First-principles data

grain-boundary Sc in bcc Mo, S3 (111)[1-10] symmetric tilt boundary, lowest-energy site, one solute atom per 0.69 nm² by r2SCAN => shortest Sc-Mo distance from the solute 2.84 Å, Bader charge of the Sc solute 1.46 e, Voronoi volume of the Sc solute 19.1 Å³